First-principles data

HISS + one-dimensional multiphonon theory with HSE06 coupling predicts that Ca on Ga's site next to S on N's site in wurtzite GaN [P63mc] (net spin 1 μB at charge +1 and 0 μB at charge 0) (remark: such values missed their lab check badly, and real capture can be far faster) has a direct multiphonon capture cross-section at 300 K (hole capture at charge 0) of 2.8e-14 cm².
HSE06 hybrid DFT gives a vacancy of O next to a vacancy of O in θ-Al2O3 [C2/m] (charge +1, spin 1/2, on the O site with 3 Al at a mean 1.83 Å and the O site with 3 Al at a mean 1.79 Å, about C1 symmetry, nucleus: Al with 5 O at 1.84 to 1.96 Å, 3.48 Å from the atom with the most spin) (remark: this charge is never the stable one; the isotropic part lacks core polarization) an isotropic ²⁷Al hyperfine coupling a of 67.1 MHz and an axial ²⁷Al hyperfine coupling b (A∥ = a + 2b) of 7.29 MHz.
HSE06-D3(BJ)//r²SCAN+rVV10 predicts that the reaction Pb* + F* + SiBr4(g) → PbBr* + SiFBr3(g) at a top Pb atom (originally bonded to 7 F) on (111) surface of β-PbF₂ (lateral cell area of 1.35 nm²) (remark: not checked against measurements; may include a rearrangement of the surface) has a reaction energy of the ligand's uptake of -0.92 eV.
r²SCAN-D4/SMD//B3LYP-D4 predicts that the aqueous cleavage of the Si-Si bond of SiH₂-Si on an edge of a ten-atom silicon cage capped with H, as on a (100) face (a cluster model of silicon), by OH⁻ with N(CH₃)₄⁺ (associative route in 1 M pre-associated etchant with 3 extra explicit solvent waters) (remark: this method missed its lab check; the change with temperature is unreliable) has a log10 of the Eyring rate per bond in s⁻¹ (80 °C, 1 mol/L of preassociated etchant) of 4.6.
harmonic transition-state theory on optB88-vdW//rev-vdW-DF2 predicts that the reaction Rh(CH2CHCH2)(CO)2* → Rh(CO)2* + CH2CHCH2* on Rh(111) (remark: the same calculation in rev-vdW-DF2 missed its lab check on barriers; a ligand is bound by another atom than usual; DFT didn't follow the whole path) has a log10 of the backward rate constant in s⁻¹ (300 °C, per site at unit coverages) of 7.1.
r²SCAN+rVV10 gives one Cs atom on free-standing monolayer 1T-TiS2 with one S vacancy in the upper face (where it lands from below) (remark: this method missed its lab check) a height above the sheet's mid-plane of -4.05 Å.
r²SCAN+rVV10 gives the removal of one surface atom as CBr2(g) on diamond(100)-(2×1), with one H on each dimer atom, after replacing 4.0 H per nm² by Br (lateral cell area of 1.01 nm²) (remark: not checked against measurements; an upper bound) a removal energy (at the easiest site found, with any ligands taken from the surface) of 9.80 eV.
RPBE gives interphase-boundary diffusion of C along coincidence-matched Rh(111)/N-terminated WC-prototype TaN(0001) (16:13 heterointerface supercell, azimuthal angle 13.9°, misfit strain of 1.5% and 1.5% accommodated in TaN) (remark: the same calculation in r2SCAN missed its lab check; an idealized interface) an energy of the substitutional C above the most stable state of C there of 0.00 eV and an energy of the interstitial C above the most stable state of C there of 0.22 eV.
r²SCAN+rVV10 gives the reaction Si-Si + HCl → Si-Cl + H-Si of one molecule with one Si-Si bond in amorphous SiOₓ with x = 1.5 (modelled as Si44O66) (at one 2.31 Å bond picked as typical, with the attacked Si bonded to 1 O and 3 Si, and the leaving Si to 3 O and 1 Si at angles of 105°, 111° and 116° to the bond, at the transition state) (remark: the glass is a bond-switching model; other bonds change too) a Bader charge of the attacked Si of 1.03 e, a Bader charge of the leaving Si of 2.90 e, a Bader charge of the molecule's Cl of -0.56 e and a Bader charge of the transferred H of -0.58 e.
r2SCAN meta-GGA predicts that a pair made of an Al dopant on a Si site and a P dopant on a Si site (Al_Si–P_Si) in Si₂N₂O [Cmc2₁, orthorhombic] (charge 0, C1 symmetry, atom: the defect's P, with 1 O and 3 N as neighbours) has an on-site force constant (stiffest axis, with all other atoms held) of 63.6 eV/Å², an on-site force constant (middle axis, with all other atoms held) of 48.0 eV/Å² and an on-site force constant (softest axis, with all other atoms held) of 46.9 eV/Å².
r²SCAN with HSE06 band edges predicts that a Si dopant on a Zn site (Si_Zn) in MgZnO₂ [Pmc2₁, orthorhombic] (ordered alloy) (remark: a further charge may be stable) has a highest stable charge of 2 e and a lowest stable charge of 1 e.
RPBE on r²SCAN geometries predicts that interstitial Pd diffusion in MoP [P-6m2, hexagonal] (remark: not checked against measurements) has a migration barrier (along [001]) of 1.77 eV, a migration barrier (in all three dimensions) of 1.77 eV and a solution energy at the highest saddle (against bulk Pd) of 6.70 eV.